Crystal, Symmetry, Theory, Compression modulus [GPa], experiment
SrCo2Al9, P6/mmm, r²SCAN, 91, -
TbPd5Sb, "P4/mmm, no. 123", r²SCAN, 137, -
Y3CoAl3, "C2/m, no. 12", r²SCAN, 68, -
Pm3Ag2, "P4/mmm, no. 123", r²SCAN, 52, -
Sr2YRuO6, P21/c, r²SCAN, 150, -
C16 Zr2Ni, "I4/mcm, no. 140", r²SCAN, 123, "bulk modulus = 119 GPa (CuAl2 (C16) type, extrapolated to 0 K)"
Ni4B3, "C2/c, no. 15", r²SCAN, 235, -
SrGaN, P4/nmm, r²SCAN, 64, -
Ti2MoIr, "Fm-3m, no. 225", r²SCAN, 221, -
shandite-type Co3InSnS2, -, r²SCAN, 114, -
CaIn2S4, "Pnma, no. 62", r2SCAN+rVV10, 76, -
Co47Ga16Bi, "Fmm2, no. 42", r²SCAN, 174, -
HgCd2, I4/mmm, r²SCAN, 49, -
AgAu4Sn, C2, r²SCAN, 121, -
hexagonal close-packed Zn, -, r²SCAN, 80, bulk modulus = 60 GPa
Sc2Co5GaB2, "P4/mbm, no. 127", r²SCAN, 186, -
Zr4CdC3, P63/mmc, r²SCAN, 147, -
Mg5Al7O16, "P2/m, no. 10", r²SCAN, 188, -
ZnBeGe2N4, Pc, r2SCAN+rVV10, 199, -
Mg3V2O8, Cmce, r²SCAN, 120, -
Ca23NiHf4O32, "Cmmm, no. 65", r²SCAN, 110, -
Th4OsSe3, "P2/c, no. 13", r2SCAN+rVV10, 82, -
LaRu2B2, "Fddd, no. 70", r²SCAN, 177, -
La2Pd4Zn5, "Fmmm, no. 69", r²SCAN, 99, -
CrB-type NbB, "Cmcm, no. 63", r2SCAN+rVV10, 277, -
I3Br, "P-1, no. 2", r2SCAN+rVV10, 10, -
ScNi3Pt4, I4/mmm, r²SCAN, 207, -
GaCrTeO6, "P42nm, no. 102", r2SCAN+rVV10, 225, -
Y8Si11, "Imm2, no. 44", GGA-PBEsol, 96, -
BiCo2O6, "P-31m, no. 162", r2SCAN+rVV10, 140, -
Zr5Tl2C3, "R-3m, no. 166", r²SCAN, 137, -
CaTi(BO3)2, "R-3, no. 148", r²SCAN, 132, -